| Formula | Symmetry | Case | Theory | Result |
|---|---|---|---|---|
| strontium lanthanum copper oxide Sr3LaCu2O8 | Amm2 | - | r2SCAN | shear modulus 71 GPa; Young's modulus 181 GPa |
| nickel copper zinc silicide Ni2CuZn2Si | P4/mmm | (111) face, without spin polarization | PBEsol | work function 4.6 eV |
| barium aluminum carbide BaAlC | R-3m | - | r2SCAN+rVV10 | net magnetic moment 0.0 μB/atom |
| TaSbO4 | Pnna | - | r2SCAN | net magnetic moment 0.0 μB/atom |
| Cu16B15PS32 | P-4 | - | r2SCANh | volume 14 Å³/atom |
| lutetium bismuth sulfide Lu3BiS6 | Ia-3 | - | HSE06 | calculated band gap 2.5 eV |
| InGaS2 | Pmn21 | - | r2SCAN+rVV10 | net magnetic moment 0.0 μB/atom |
| Bi3AsO6 | P-1 | - | HSE06+D3 | net magnetic moment 0.0 μB/atom |